DFT results

According to DFT (r2SCAN), ordered Cd0.125Zn0.875S0.875Se0.125 [#156] has a hole effective mass mh* harmonically averaged over directions of 0.506 m_e.